Computed values

With r2SCAN, we obtain for Ta₅As₄ on top of Si(110) an areal energy density of the interface of 1.28 J/m2.
With r²SCAN+rVV10, we obtain for the NiAl(110)/Si-terminated V₃Si(111) interface an interfacial work of separation of 3.21 J/m2, a Wad (capped at 2γ_metal) of 3.21 J/m2, a Young contact angle θY of 53 deg and an equilibrium interfacial distance d0 of 1.53 Å.
Calculations on the Fe(110)/LaAlO₃(112̄0) interface with r²SCAN+rVV10 with HSE06 band edges yield an n-type barrier height of 1.33 eV.
Calculations on the P2₁/m ZrS₃(001)/F4̄3m InAs(110) interface with r²SCAN+rVV10 yield an interfacial work of separation of 0.26 J/m2, a minimum interfacial distance of 3.50 Å and an interfacial dipole of 0.02 eV.
When the interface of Si with SiO2 (amorphous) is measured, the conduction band offset is 3.23 eV (SiO2's edge is the higher, film, thermally grown oxide on silicon). When the interface of SiO2 with Si is measured, the valence band offset is 4.7 eV (Si's edge is the higher, thermal oxide film on silicon). With r²SCAN+rVV10 with HSE06 band edges, we obtain for Fd-3m Si(111) on P41212 SiO2(101) a valence band offset ΔEv (positive if lower in SiO₂) of 4.17 eV and a conduction band offset ΔEc (positive if lower in SiO₂) of -2.27 eV.
Calculations on TiGe₂ on top of AlGaSb₂(001) with r2SCAN yield an areal energy density of the interface of 1.08 J/m2.
Calculations on the Pm3̄m YMg(111)/R3̄m B₆O(0001) interface with r²SCAN+rVV10 yield a minimum interfacial distance of 2.28 Å and an interfacial dipole of -1.61 eV.
Calculations on Pm-3m VIr3(100) on Fm-3m SrO(100) with r²SCAN+rVV10 with HSE06 band edges (remark: this method failed a lab check: a barrier's change between two metals on one substrate) yield an n-type barrier height of 0.60 eV and a p-type barrier height of 4.17 eV.
Calculations on La₃Al on SiO₂ with r2SCAN (remark: a learned potential made the glass) yield an effective work function of 3.175 eV and a vacuum work function of the separated metal slab of 2.617 eV.
Calculations on the junction between LaScO₃ and AgTa₀.₅Nb₀.₅O₃ (substrate: PbTiO₃(001)) with a dielectric-dependent hybrid + SOC (remark: this method failed a lab check: barrier for electrons) yield a conduction band offset ΔEc (positive if lower in LaScO₃) of -2.816 eV.
With r²SCAN with hybrid band edges, we obtain for the 4H-SiC–Zr₀.₈Y₀.₂O₁.₉ interface (remark: a learned potential made the glass; this method failed a lab check: barrier for electrons) a conduction band offset ΔEc (positive if lower in 4H-SiC) of 0.37 eV.
With r²SCAN+rVV10 with HSE06 band edges, we obtain for Pm-3m RuAl(100) on Pnma Mg2SiO4(100) (remark: this method failed a lab check: a barrier's change between two metals on one substrate) an n-type barrier height of 2.95 eV and a p-type barrier height of 3.84 eV.